Simulation summary

Calculations on the (11-20) trigonal Pb2SnSeTe2 surface (#156) (6.7 Å film) with HISS+SOC yield a computed minimum vertical band gap of 1.055 eV.
With HISS, we obtain for the (11-20) rhombohedral Al2B3P4As surface (#160) (5.2 Å film) (remark: doubtful: the cells may differ in a second way, such as a distortion that only some of them made, so their differences needn't come from the stated change) a computed band gap Eg of 0.55 eV.